r2SCAN+rVV10 predicts that Sn2Mo in P6_222, #180 (remark: doubtful: it includes the strain energy of another functional's geometry) has a formation energy of 0.16 eV per atom.
PET-OMat-S (machine-learned potential) predicts that the orthorhombic MgSiN2(010) surface (12.9 Å thick film) has a surface energy of 1.95 J/m².
PBEsol gives a substitutional Ce impurity at the Ge site (site 5 of 5) in SiGe5N8 in Pm, #6 (sublattice concentration 1/10) a theoretical widest gap near the Fermi level of 1.297 eV and a theoretical gap between filled and empty levels of 1.297 eV.
PBEsol gives a substitutional Pb impurity at the Mo site (next to 4 Mo and 4 W) in Mo2W in C2/m, #12 (dopant: Pb, 6.25%) a density of states within about 0.4 eV of the Fermi level of 0.576 states/eV per atom.